First-principles data

## Sc4SiBiTe2 (R-3m)
r²SCAN results
density: 5.63 g/cm³
energy above competing phases: 39 meV/atom
cohesive energy: 4.53 eV/atom
states at Fermi level: 0.32 per eV per atom

## HgBa4Si (P21/m, monoclinic)
GGA-PBEsol results
density: 5.68 g/cm³
energy above competing phases: 33 meV/atom
states at Fermi level: 0.93 per eV per atom

## Be2BaS3 (Cmcm, orthorhombic)
r²SCAN results
density: 3.46 g/cm³
energy above competing phases: 14 meV/atom
cohesive energy: 4.69 eV/atom

## ilmenite-type MgGeO3
r²SCAN results
density: 4.96 g/cm³
energy above competing phases: 9 meV/atom
cohesive energy: 5.16 eV/atom
experiment: density 4.97 g/cm³ (ilmenite)

## Li2BaW2O8 (P21/c)
r²SCAN results
density: 4.99 g/cm³
energy above competing phases: 41 meV/atom
cohesive energy: 5.96 eV/atom

## Sn3TeSe2 (P21/c, monoclinic)
r²SCAN+rVV10 results
density: 6.11 g/cm³
energy above competing phases: 16 meV/atom
cohesive energy: 3.45 eV/atom

## Ti2Cs6O7 (P21/c, monoclinic)
r²SCAN results
density: 4.60 g/cm³
energy above competing phases: -20 meV/atom
cohesive energy: 4.62 eV/atom

## Bi2OI4 (P-1, triclinic)
r²SCAN+rVV10 results
density: 6.02 g/cm³
energy above competing phases: 109 meV/atom
cohesive energy: 2.62 eV/atom

## InNiZrLi (F-43m, cubic)
r²SCAN results
density: 7.17 g/cm³
energy above competing phases: 15 meV/atom
cohesive energy: 4.04 eV/atom

## zircon-type LuPO4
r²SCAN results
density: 6.49 g/cm³
energy above competing phases: -180 meV/atom
cohesive energy: 6.41 eV/atom
experiment: density 6.5 g/cm³ (single crystal, Ce-activated)

## Bi2IrHf5 (I4/mcm, tetragonal)
r²SCAN results
density: 14.38 g/cm³
energy above competing phases: 45 meV/atom
cohesive energy: 5.89 eV/atom
states at Fermi level: 0.93 per eV per atom

## GaLiGe2N4 (I-42m, tetragonal)
r²SCAN+rVV10 results
density: 5.35 g/cm³
energy above competing phases: 29 meV/atom
cohesive energy: 4.53 eV/atom

## CaAs2O6 (C2/c, monoclinic)
r²SCAN results
density: 3.50 g/cm³
energy above competing phases: 77 meV/atom
cohesive energy: 4.62 eV/atom

## PtCoLaCaO6 (Pc, monoclinic)
r²SCAN results
density: 7.64 g/cm³
energy above competing phases: 51 meV/atom

## In2Ba2BrF3 (Cmcm, orthorhombic)
r²SCAN results
density: 5.06 g/cm³
energy above competing phases: 71 meV/atom
cohesive energy: 4.39 eV/atom
states at Fermi level: 0.14 per eV per atom

## Y3C2 (R-3m, rhombohedral)
r²SCAN results
density: 4.49 g/cm³
energy above competing phases: 17 meV/atom
cohesive energy: 5.94 eV/atom
states at Fermi level: 0.26 per eV per atom